Simulation summary

GeSi11 in P-4m2, +3.6% biaxial strain in the (001) plane by PET-OMat-S (machine-learned potential) → strain-induced change in total energy 25.00 meV per atom, mean in-plane stress (negative in compression) 5.075 GPa